- bixbyite indium oxide (Ia-3), interstitial manganese (Mn_{i}) diffusion, path: the lowest for long-range travel, charge +3: r2SCAN (remark: depends on the cell's size; a rival form or path lies close; the supercell may bias an open shell's anisotropy; not checked against measurements) ΔP_min, lowest principal value of the transition-state elastic dipole tensor less the orientational average of the ground-state one (P > 0 for expansion) 3.9 eV, intermediate principal value of the saddle-point elastic dipole tensor relative to the orientation-averaged ground state (positive = expansive) 6.3 eV, max. principal value of the migration dipole tensor, transition state minus orientational average of the ground state (> 0 for expansion) 6.8 eV
- C54 TiSi2 (Fddd), Ga migration by the vacancy mechanism, path: the lowest for long-range travel along one line, on Ti's site, paired with a vacancy of Ti: r2SCAN (remark: not checked against measurements) ΔP_min, lowest principal value of the transition-state elastic dipole tensor less the orientational average of the ground-state one (P > 0 for expansion) 1.7 eV, intermediate principal value of the saddle-point elastic dipole tensor relative to the orientation-averaged ground state (positive = expansive) 13.1 eV, max. principal value of the migration dipole tensor, transition state minus orientational average of the ground state (> 0 for expansion) 20.2 eV